When the perfect 60° dislocation in ZnTe (F-43m) (Burgers vector 1/2⟨110⟩, line along ⟨110⟩, glide plane (111), lowest core structure found, dipole array with cores 20 Å apart) is calculated with HSE06 on r²SCAN geometries (remark: not checked against measurements; a split core, whose energy depends on the cell), the dislocation line energy (core + elastic), average of the Te and Zn cores is 0.688 eV/Å. We ran r²SCAN on the Lomer edge dislocation in indium monoarsenide (No. 216) (Burgers vector 1/2⟨110⟩, line along ⟨110⟩, glide plane (001), core structure: 5/7 ring, dipole array with cores 21 Å apart) (remark: not checked against measurements; the cell has little or no gap, so it may not be converged; the crystal between the cell's cores is strongly sheared) and found that its dislocation line energy (core + elastic), average of the As and In cores is 0.839 eV/Å. We ran dielectric-dependent r²SCAN hybrid on r²SCAN geometries on the Frank partial of interstitial type in boron monoarsenide (No. 216) (Burgers vector 1/3⟨111⟩, line along ⟨110⟩, fault plane (111), core structure: 5/7 ring, with every atom fourfold, dipole array with cores 17 Å apart) (remark: not checked against measurements; the cell has little or no gap, so it may not be converged; an electronic state is unsure) and found that its average line energy of the As- and B-terminated dislocation cores, sum of core, elastic strain and fault terms is 2.026 eV/Å. When the 1/2⟨111⟩ 71° mixed dislocation in molybdenum (No. 229) (slip vector 1/2⟨111⟩ on (110), line sense along ⟨111⟩, dipole configuration with 22 Å between the two cores) is calculated with r²SCAN on PBEsol geometries (remark: not checked against measurements), the dislocation line energy (core + elastic) is 1.613 eV/Å.